First-principles data

Compound & Space group & Case & Method & Remark & Result \\
\hline
Sr$_2$SiS$_4$ & P2$_1$/m, #11 & negative charge carriers (e⁻) & HSE06 + SOC & - & 600 K Seebeck coefficient when doped to 1e+18 carriers per cubic centimeter -576 μV/K; 600 K Seebeck coefficient when doped to 1e+19 carriers per cubic centimeter -378 μV/K; 600 K Seebeck coefficient when doped to 1e+20 carriers per cubic centimeter -192 μV/K; 600 K Seebeck coefficient when doped to 1e+21 carriers per cubic centimeter -67 μV/K \\
TiMgSiO$_5$ & Cc, #9 & positive charge carriers (holes) & r2SCAN + SOC & The holes are so heavy that they may hop rather than move in bands, which the calculation assumes & peak τ-scaled power factor σS²/τ at 300 K 17 ×10¹⁰ W/(m K² s); peak τ-scaled power factor σS²/τ at 600 K 22 ×10¹⁰ W/(m K² s); peak τ-scaled power factor σS²/τ at 900 K 22 ×10¹⁰ W/(m K² s) \\
CaNiPd3O8 & R-3m & - & r2SCAN+U & - & 1D u$_{rms}$(Ca) at 298 K 0.097 Å; 1D u$_{rms}$(Ni) at 298 K 0.080 Å; 1D u$_{rms}$(Pd) at 298 K 0.069 Å; 1D u$_{rms}$(O) at 298 K 0.083 Å \\
SnHfO$_3$ & R$\bar{3}$, #148 & - & r2SCAN and r2SCAN+rVV10 & - & static dielectric constant ε$_0$ 14 \\
NiVF6 & P-1 & - & r2SCAN+U & without LO-TO splitting & highest phonon wavenumber at q = 0 (without LO–TO splitting) 648 1/cm \\
Tl$_2$Cs$_3$Cl$_9$ & R$\bar{3}$c, #167 & - & r2SCAN+rVV10 & - & mean Cs on-site force constant 23 N/m; mean Tl on-site force constant 149 N/m; mean Cl on-site force constant 55 N/m \\
pyrostilpnite (Ag$_3$SbS$_3$) & - & negative charge carriers (e⁻) & r2SCAN + SOC & - & 900 K Seebeck coefficient when doped to 1e+18 carriers per cubic centimeter -718 μV/K; 900 K Seebeck coefficient when doped to 1e+19 carriers per cubic centimeter -520 μV/K; 900 K Seebeck coefficient when doped to 1e+20 carriers per cubic centimeter -324 μV/K; 900 K Seebeck coefficient when doped to 1e+21 carriers per cubic centimeter -137 μV/K \\
Y3SnC & Pm-3m & - & r²SCAN & - & pressure coefficient dω/dp of the highest optical phonon 7.8 cm-1/GPa; Grüneisen constant of the highest-frequency vibration 1.63; min. Grüneisen γ (modes ≥ 50 cm-1) 0.9; bulk modulus 87 GPa \\
C15 Ir$_2$Ca & - & - & r²SCAN & - & magnetic moment 0.1 μB/atom \\
Ni2ScSbO6 & R3 & - & PBEsol+U & - & maximum longitudinal piezoelectric coefficient e$_{33}$* 0.45 C/m²; maximum d$_{33}$ over all directions 2.5 pC/N; max. piezo charge constant d (shear mode) 4.9 pC/N; hydrostatic charge coefficient d$_h$ (absolute value) 0.4 pC/N; maximum longitudinal g coefficient 21.7 mV m/N; largest squared electromechanical coupling coefficient for thickness vibration 0.6 % \\
RhInMgO$_4$ & P4$_1$22, #91 & evaluated at temperature T = 300 K & r²SCAN & - & lattice thermal conductivity (k$_L$) 24 W m-1 K-1; lattice thermal conductivity without isotope scattering 24 W m-1 K-1; lattice contribution to the thermal conductivity with 100 nm grains 9.3 W m-1 K-1; lattice contribution to the thermal diffusivity 9.0 mm²/s; constant-volume heat capacity 2.66 MJ/(m³ K); heat-capacity-weighted relative anharmonic linewidth (% of phonon frequency) 0.70 \\
Ni$_2$K$_2$Se$_5$ & C2/c, #15 & - & r2SCAN+rVV10 & - & E$_f$ -0.6 eV per atom \\
Bi2O2S & Pnnm & - & HSE06 + SOC & - & thermopower S (undoped, a direction, 900 K) -440 μV/K; intrinsic Seebeck coefficient along the b axis at 900 K -700 μV/K; undoped c-axis Seebeck coefficient at 900 K -298 μV/K \\
pyrite-type GeN$_2$ & Pa$\bar{3}$, #205 & evaluated at temperature T = 600 K & r²SCAN & - & median mean free path of heat carriers 100 nm; κ-weighted median phonon speed 6.1 km/s; median relaxation time of heat-carrying phonons 17 ps \\
Sr3P4 & Fdd2 & holes & HSE06 + SOC & - & 600 K Seebeck coefficient when doped to 1e+18 carriers per cubic centimeter 737 μV/K; 600 K Seebeck coefficient when doped to 1e+19 carriers per cubic centimeter 539 μV/K; 600 K Seebeck coefficient when doped to 1e+20 carriers per cubic centimeter 340 μV/K; 600 K Seebeck coefficient when doped to 1e+21 carriers per cubic centimeter 142 μV/K \\
BaGa4O7 & Pmn21 & electrons & HSE06 + SOC & - & 900 K Seebeck coefficient when doped to 1e+18 carriers per cubic centimeter -506 μV/K; 900 K Seebeck coefficient when doped to 1e+19 carriers per cubic centimeter -310 μV/K; 900 K Seebeck coefficient when doped to 1e+20 carriers per cubic centimeter -134 μV/K \\